When AuP2I (Pmma) is calculated with PBE, the average DOS within approximately ±0.4 eV of the Fermi level is 0.519 states/eV per atom.
When the indium aluminum oxide InAlO3 (#167) is calculated with PBE, the electron effective mass m* is 0.28 m0.
When tetragonal HfO2(100) (7.2 Å slab) is calculated with revPBE, the VBM depth below vacuum is 5.72 eV.
When WMoO6 (Pm) is calculated with PBE (remark: doubtful), the reciprocal of the direction-averaged inverse hole effective mass is 1.757 m0.
We ran PBEsol on ordered Zr0.5Ti0.5Ge(11-20) (#187) (7.9 Å slab) (remark: doubtful: it includes the strain energy of another functional's geometry) and found that its surface energy per unit area is 1.94 J m⁻².
We ran PBE0@PBE on ordered CdSe0.5Te0.5(11-20) (#156) (8.9 Å slab) and found that its EA is 3.57 eV.
When ordered Zr0.5Ti0.5O2(100) (#31) (7.9 Å slab) is calculated with PBE, the mean NN distance is 1.863 Å, the separation of the film's two opposite outermost atomic planes is 6.264 Å and the minimum interatomic distance is 1.804 Å.
We ran PW91 on silicon at the gallium position (SiGa) (site 2 of 3) in ordered Ga0.75Al0.25P (#156) (doped with 8.33% silicon) (remark: doubtful) and found that its cell spin magnetic moment is 0.001 Bohr magnetons and its maximum spin magnetic moment on a single atom is 0.000 Bohr magnetons.
We ran PBEsol on a 2D form of ordered Hf0.5Zr0.5Se2 and found that its EA is 5.16 eV.
When a neutral vacant silicon site (VSi) in niobium silicide NbSi2 (#153) (27-atom host supercell, Nb-rich regime) is calculated with SevenNet-0 (machine-learned potential), the formation enthalpy is 0.61 eV.
When Br substituting for Se (site 1 of 5) in In6Ga2Se5S3 (Pm) (10% Br) is calculated with PBE+D3(BJ) (remark: doubtful: the moment doesn't fit the electron count, so bands are partly filled on this k-mesh), the cell spin magnetic moment is 0.556 Bohr magnetons and the maximum spin magnetic moment on a single atom is 0.042 Bohr magnetons.
When a 2D form of HfSTe (#156) (number of layers: 1) is calculated with LDA (remark: doubtful: it includes the strain energy of another functional's geometry), the formation energy from the elements is -1.21 eV atom⁻¹.
When a neutral C interstitial in graphite (C) (P63/mmc) (48-atom cell) is calculated with HSE06, the computed electronic gap between occupied and empty levels is 0.000 eV.
When the (11-20) facet of magnesium zinc oxide MgZn2O3 (#156) (6.5 Å slab) is calculated with HSEsol, the VBM depth below vacuum is 6.83 eV.
When wurtzite AlP(10-10) (#186) (6.7 Å slab) is calculated with PBE, the EA is 3.91 eV.
We ran LDA on the (010) facet of ruthenium nickel silicide RuNiSi2 (#31) (5.5 Å slab) (remark: doubtful: it includes the strain energy of another functional's geometry) and found that its surface energy per unit area is 3.24 J m⁻².